First-principles data

formula & space group & case & theory & remark & result \\
\hline
ordered Sb$_{2}$Se$_{1.5}$Te$_{1.5}$ & Immm & (1 0 0) face, 8.5 Å film & r2SCAN+rVV10 & doubtful: it includes the strain energy of another functional's geometry & E$_{surf}$ 0.36 J/m2 \\
Hf$_{2}$TiSiGe & Pmc2$_{1}$ & - & DFT (PBEsol) & - & electronic density of states near the Fermi level (within about 0.4 eV) 0.778 states/eV per atom; Voigt–Reuss–Hill shear modulus 100.1 GPa; Young's modulus (Voigt–Reuss–Hill average) 245.4 GPa; largest normal-mode wavenumber at the simulation cell's Brillouin-zone center 388.8 cm⁻¹; enthalpy of mixing ΔH$_{mix}$ from the P4/mbm end members Hf$_{2}$TiSi$_{2}$ and Hf$_{2}$TiGe$_{2}$ 1.280 meV atom⁻¹; ν$_{VRH}$ 0.226 \\
Hf$_{2}$Ge & I4/mcm & - & v2-sregTM & - & electronic density of states near the Fermi level (within about 0.4 eV) 0.427 states/eV per atom \\
disilicon carbide & I-4m2 & gallium at the silicon position (next to 4 C), 1 in 20 & DFT (PBEsol) & - & substitution energy 0.14 eV \\
Ag2SnSSe2 & Cmc21 & - & DFT (PBEsol) & - & lowest ω$_{opt}$(Γ) (< 0 if imaginary) 25.93 cm⁻¹ \\
Ag$_{2}$CuSnS$_{4}$ & I-4 & indium at the tin position, 1 in 4 & HSE06 hybrid DFT & - & electronic density of states near the Fermi level (within about 0.4 eV) 0.521 states/eV per atom \\
Sc2TeS & R3m & neutral S vacancy, 28-atom cell & r2SCAN meta-GGA & - & mean radial displacement of the defect's first coordination shell (positive outward) -0.013 Å; maximum host-atom displacement Δr$_{max}$ 0.081 Å \\
BaCaRh2Ge2 & P4mm & Si substituting for Ge (site 2 of 2), 1 in 8 & HSE06 hybrid DFT & - & substitution energy -0.29 eV \\
ordered Sn$_{0.25}$Si$_{0.25}$Ge$_{0.5}$ & Pmm2 & phosphorus at the germanium position (site 3 of 6), 1 in 16 & DFT-LDA & - & calculated E$_{gap}$ (HOMO-LUMO) 0.000 eV \\
ordered SrSe$_{0.8}$Te$_{0.2}$ & I4/m & (1 0 0) face, 5.0 Å film & r2SCAN meta-GGA & - & calculated E$_{gap}$ 2.97 eV \\
La3Ag2 & Fmmm & - & r2SCAN meta-GGA & - & bulk modulus 37 GPa \\
rock-salt magnesium selenide & - & bismuth at the magnesium position, 1 in 16 & HSE06 hybrid DFT & doubtful: it includes the strain energy of another functional's geometry & substitution energy 4.32 eV \\
Mn$_{2}$Fe$_{2}$Co & R-3m & (0001) face, 9.9 Å film & vdW-DF3-opt1 & - & electronic density of states near the Fermi level (within about 0.2 eV) 1.357 states/eV per atom \\
Ti5CuAl4 & P4/mmm & (101) surface, 11.1 Å film & MS-B86bl & - & electronic density of states near the Fermi level (within about 0.2 eV) 0.896 states/eV per atom \\
Si$_{3}$CO$_{8}$ & C2 & - & DFT (PBEsol) & - & enthalpy of mixing ΔH$_{mix}$ from the P1 end members SiO$_{2}$ and CO$_{2}$ 40.95 meV atom⁻¹ \\
Zr$_{2}$PtGa$_{3}$ & P6$_{3}$/mmc & neutral vacant gallium site, 36-atom cell & HSE06 hybrid DFT & - & electronic density of states near the Fermi level (within about 0.4 eV) 0.632 states/eV per atom \\